ZrPt2Se5Te (space group Cm), sheet, 1 layer by r2SCAN+D3(BJ) => hole effective mass (harmonic mean over directions) 0.506 m_0
RbKMgSnTe4 (space group I222) by LDA => hole effective mass (harmonic mean over directions) 0.604 m_0, enthalpy of mixing ΔH_mix from the I4̄2m end members K₂MgSnTe₄ and Rb₂MgSnTe₄ 2.343 meV per atom
N₂S₃Cl₂ (chlorothiodithiazyl chloride) (space group P2₁), isolated sheet, 3 layers by HSE03 (remark: doubtful) => hole effective mass (harmonic mean over directions) 2.009 m_0
Cd₂S₂TeZn (space group Cm) by r²SCAN (remark: doubtful) => hole effective mass (harmonic mean over directions) 0.606 m_0
F₅KRb₄ (space group I4/m) by SCAN+rVV10 (remark: doubtful) => hole effective mass (harmonic mean over directions) 3.085 m_0
Cl₂KTl (space group R3m) by r2SCAN+SOC (remark: doubtful) => hole effective mass (harmonic mean over directions) 1.669 m_0
C₁₆Ca₇Mg (space group Fmmm) by GGA-PBEsol (remark: doubtful) => hole effective mass (harmonic mean over directions) 1.315 m_0
Br₆Cs₂IrLi (space group P3̄m1) by rSCAN (remark: doubtful) => hole effective mass (harmonic mean over directions) 2.498 m_0
Br₂Cl₄Rb₂Sn (space group I4/mmm) by OFR2 (remark: doubtful) => hole effective mass (harmonic mean over directions) 1.233 m_0
In₄P₄SZn (space group R3m) by SCAN+rVV10 => hole effective mass (harmonic mean over directions) 0.210 m_0
CaSiO₃ (monocalcium silicate) (space group Cmcm) by mBEEF => hole effective mass (harmonic mean over directions) 1.181 m_0
BaCu₄O₄Pb (space group I4̄m2) by SG4 (remark: doubtful) => hole effective mass (harmonic mean over directions) 0.927 m_0